Computed values

BeCaSi2S6 (space group P4/nbm); r²SCAN+rVV10; volume per atom: 21.1 Å³/atom